DFT results

| Crystal | Space group | Case | Method | Remark | on-site IFC of Mg (softest axis) [eV/Å²] | Intermediate principal on-site spring constant k<sub>mid</sub> of magnesium [eV/Å²] | on-site spring constant k<sub>max</sub> of magnesium in the direction of greatest stiffness [eV/Å²] |
|---|---|---|---|---|---|---|---|
| 3C-SiC | F-43m | Mg-on-C substitution (Mg<sub>C</sub>), neutral, Mg relaxed off-center, resembling a vacancy-interstitial pair | DFT-PBEsol | from a small supercell, whose images affect the defect strongly | 13.2 | 20.7 | 20.7 |